First-principles data

SCAN predicts that ordered CoGe₀.₂₅Si₀.₇₅ (space group R3) (remark: doubtful: it includes the strain energy of another functional's geometry) has a formation energy per atom of -0.45 eV atom⁻¹.

PBEsol gives CrSbO₄ (space group Cmcm) (remark: not the ground state) a formation energy per atom of -1.47 eV atom⁻¹.

r2SCAN gives GeZn₃O₄ (space group P4/mmm) a formation energy per atom of -1.19 eV atom⁻¹.

PBE+U predicts that RbCr₃P₅O₁₉ (space group Cm) has a formation energy per atom of -2.48 eV atom⁻¹.

LAK gives W₂MoGeSi₅ (space group Cm) (remark: doubtful: it includes the strain energy of another functional's geometry) a formation energy per atom of -0.19 eV atom⁻¹.

PBEsol predicts that ZrGe₂Si₃N₈ (space group Pm) has a formation energy per atom of -0.79 eV atom⁻¹.

PBE gives YNb (space group Pm3̄m) a formation energy per atom of 0.58 eV atom⁻¹.

SCAN predicts that Li6NBi (space group P-6m2) (remark: doubtful: it includes the strain energy of another functional's geometry) has a formation energy per atom of -0.30 eV atom⁻¹.

LDA gives WVSe₂Te₂ (space group P6̄m2) (remark: doubtful: it includes the strain energy of another functional's geometry) a formation energy per atom of -0.41 eV atom⁻¹.

PBE gives orthorhombic InS (space group Pnnm) (started as Pnnm) (remark: doubtful: it includes the strain energy of another functional's geometry) a formation energy per atom of -0.48 eV atom⁻¹. When it is measured, the formation enthalpy is -138.1 kJ/mol (298.15 K).

r²SCAN+rVV10 gives PtMoSe2Te2 (space group Pm) a formation energy per atom of -0.24 eV atom⁻¹.

SevenNet-0 (machine-learned potential) gives MnPtNi₂ (space group P2/m) a formation energy per atom of -0.13 eV atom⁻¹.

r2SCAN predicts that In₂GaAlP₄ (space group P4̄m2) has a formation energy per atom of -0.48 eV atom⁻¹.

PET-OMat-S (machine-learned potential) predicts that Ti2Pd2AlP (space group R3m) has a formation energy per atom of -0.60 eV atom⁻¹.

PBE gives Na₆MnAs₄ (space group P6₃mc) a formation energy per atom of -0.34 eV atom⁻¹.

PBE+D4 predicts that Li₃Mg₃Ag₂ (space group Amm2) (remark: doubtful: it includes the strain energy of another functional's geometry) has a formation energy per atom of -0.11 eV atom⁻¹.